Calculated properties

Sc/P co-doped orthorhombic Pbcn HfO2 with 6.25% Sc and 6.25% P on the cation sites, fully relaxed Hf28Sc2P2O64 supercell, one special quasi-random structure | r2SCAN+rVV10 | effective coordination of Sc atoms 5.8 | mean Sc bond length 2.090 Å | effective coordination of Hf atoms 5.7 | mean Hf bond length 2.075 Å | effective coordination of P atoms 5.7 | mean P bond length 1.742 Å
polar orthorhombic (Pca21) HfO2 with Sc on 3.12% of the cation sites and V on 3.12% of the cation sites, fully relaxed Hf30ScVO64 supercell, one special quasi-random structure | r2SCAN+rVV10 | effective coordination of Sc atoms 6.6 | mean Sc bond length 2.154 Å | effective coordination of Hf atoms 6.7 | mean Hf bond length 2.126 Å | effective coordination of V atoms 4.9 | mean V bond length 1.856 Å